perovskite phase of SrZrO3, (111) film at 0% biaxial strain, space group Pnma
functional: HSE06 on r2SCAN+rVV10 geometries
remark: not checked against measurements
computed band gap: 5.35 eV

tetragonal (P42/nmc) HfO2 co-doped with 6.25 at.% Y and 6.25 at.% Ta (cation basis), clamped to the polar phase's (001) plane at -2% biaxial strain, in its own lowest orientation, one quasi-random Hf28Y2Ta2O64 cell
functional: HSE06 on r2SCAN+rVV10 geometries
remark: not checked against measurements; the tetragonal cell is distorted, and is tetragonal only on average
computed band gap (counting any defect levels): 5.59 eV

wurtzite GaN with In on 8.33% of the cation sites, (0001) film at -2% biaxial strain, one quasi-random Ga44In4N48 cell
functional: HSE06 on r2SCAN+rVV10 geometries
remark: this method missed its lab check
computed band gap (counting any defect levels): 3.00 eV

polar orthorhombic (Pca21) ZrO2 with N on 3.12% of the anion sites and F on 3.12% of the anion sites, stress-free, Zr32O60N2F2 cell
functional: DFT (LDA)
remark: not checked against measurements
computed band gap (counting any defect levels): 3.67 eV

cubic (zinc blende) Zn0.67Mg0.33O with 4.17 cation% substitutional Na and compensating O vacancies (2.08% of O sites), stress-free, one quasi-random Zn30Mg16Na2O47 cell
functional: DFT-r2SCAN
remark: the same calculation in HSE06 missed its lab check
computed band gap (counting any defect levels): 1.73 eV

bilayer of WSSe (S-W-Se from the bottom) on MoSSe (Se-Mo-S from the bottom) in AbA CbC stacking, sites lettered from the bottom, anions in capitals, strained to a common lattice
functional: DFT (LDA)
remark: not checked against measurements
computed band gap: 0.89 eV

wurtzite AlN with Y on 16.7% of the cation sites, (0001) film at -1% biaxial strain, one quasi-random Al40Y8N48 cell
functional: HSE06 on r2SCAN+rVV10 geometries
remark: this method missed its lab check
computed band gap (counting any defect levels): 4.68 eV

polar orthorhombic Hf0.5Zr0.5O2 (space group Pca2_1) with 6.25% of the cations replaced by Lu and 6.25% by Ta, stress-free, one quasi-random Hf14Zr14Lu2Ta2O64 cell, uniform polarization reversal with the polar and spacer layers swapping roles
functional: HSE06 on r2SCAN+rVV10 geometries
remark: another path to the same state is lower
computed band gap (at the transition state): 5.80 eV